{"compound": "monoclinic NiPd3Zn", "space_group": "C2/m", "method": "r2SCAN + SOC", "m_L(Ni) with the spin axis along [−0.05 0 1] [μB]": 0.069}
{"compound": "Fd-3m carbon(110)/Pnma molybdenum trioxide (100) interface", "method": "r2SCAN+rVV10", "work of separation W_sep [J m-2]": 0.38, "interfacial dipole energy [eV]": -1.09}
{"compound": "tetragonal Co2RhIr", "space_group": "I-4m2", "method": "r2SCAN + SOC", "orbital magnetic moment of iridium with spins along c [μB]": 0.026, "iridium orbital moment m_orb for S ∥ a [μB]": -0.034}
{"compound": "monoclinic Hf3O3N2", "space_group": "Cm", "system": "S-on-N substitution, site 2a at 0.82 0 0.06, in the growth that favours it most", "method": "r2SCAN with HSE06 band edges", "formation energy ΔE_f with the Fermi level at the center of the bandgap [eV]": 1.15}